First-principles data

* Ga3TiO6 (C2/m, No. 12): r2SCAN+U density 4.68 g/cc, energy relative to the most stable decomposition products 14 meV per atom